Formula & Symmetry & Functional & Ir 5d orbital occupancy per atom & Band center ε_5d − E$_F$ of occupied Ir states [eV] \\
\hline
Sc$_4$Co$_2$NiIr intermetallic & No. 166 & r²SCAN & 8.1 & -2.94 \\